Calculated properties

| crystal | symmetry | method | bulk modulus B_0 [GPa] |
|---|---|---|---|
| lanthanum titanium tantalum oxide (LaTiTaO6) | No. 149 | r2SCAN | 150 |
| Ba-Mg-Bi compound BaMg2Bi2 | No. 164 | r2SCAN+rVV10 | 37 |